Sc2Ir3In2 (R3m) by MACE-MPA-0 (machine-learned potential) => shear modulus (Hill average) 52.27 GPa, Young's modulus (Hill average) 137.8 GPa, elastic constant C11 207.2 GPa, elastic constant C12 103.8 GPa, elastic constant C13 85.98 GPa, elastic constant C33 178.9 GPa
VCo3Pd2 (C2/m) by PET-OMat-S (machine-learned potential) => shear modulus (Hill average) 84.90 GPa, Young's modulus (Hill average) 219.0 GPa, Poisson's ratio (Hill average) 0.290, longitudinal speed of sound in a polycrystal 5.453 km/s, transverse speed of sound in a polycrystal 2.967 km/s, elastic Debye temperature 423.0 K